Simulation summary

1. Rh (space group Fm-3m), randomly placed Mg atoms on Rh sites, 12.0 per 100 lattice sites: DFT (PBEsol) root-mean-square displacement of atoms from their ideal lattice positions 0.04 Å, ε_max, largest principal strain against the volume-matched perfect crystal, in any cell, ±2 pp 0.1 %